Calculations on a substrate-free HfO2 film 6 cation layers thick, cut parallel to the (100) plane of the monoclinic P21/c crystal (double-sided H2O adsorption, 4 per side per 27 Å² cell) with r2SCAN+rVV10 (remark: not checked against measurements) yield a mean bond length of O bound to 4 cations (at the surface) of 2.17 Å, a mean Bader charge of O bound to 4 cations (at the surface) of -1.35 e, a mean bond length of OH bound to 1 cation (at the surface) of 2.02 Å, a mean Bader charge of OH bound to 1 cation (at the surface) of -0.65 e, a mean bond length of OH bound to 2 cations (at the surface) of 2.11 Å and a mean Bader charge of OH bound to 2 cations (at the surface) of -0.66 e.

With RPBE//rev-vdW-DF2, we obtain for the elementary step SiIOC(CH3)(CHC(CH3)(O))* → SiOC(CH3)(CHC(CH3)(O))* + I* over the Ni/Si-terminated NiSi(111) slab (remark: not checked against measurements; the surface itself rearranges) a reaction energy (each species adsorbed separately) of -0.78 eV.